| Formula | Space group | Functional | Result |
|---|---|---|---|
| cubic Zn₅Ag | F-43m, No. 216 | PBEsol | density of states within about 0.2 eV of the Fermi energy 0.295 states/eV per atom |
| tetragonal In₃PtZr₄ | P4/mmm, No. 123 | optPBE-vdW | density of states within about 0.2 eV of the Fermi energy 0.729 states/eV per atom |
| tetragonal Pb₃Ir₄FeLa₂ | P-4m2, No. 115 | PBEsol+SOC | density of states within about 0.2 eV of the Fermi energy 0.797 states/eV per atom; maximum atom-resolved spin moment 2.841 Bohr magnetons; maximum magnitude of the site-projected orbital moment 0.092 Bohr magnetons |
| AgSnAs | R-3m | rev-vdW-DF2 | density of states within about 0.2 eV of the Fermi energy 0.312 states/eV per atom |